Computed values

Ti2GeSi3 (Pmm2), (110) surface, 9.0 Å film by HSE (remark: doubtful: it includes the strain energy of another functional's geometry) => γ$_{surf}$ 1.59 J/m2